DFT results

r2SCAN+rVV10 predicts that monoclinic WVKO6 in Cm, No. 8 has a total magnetic moment per atom of 0.00 Bohr magnetons per atom.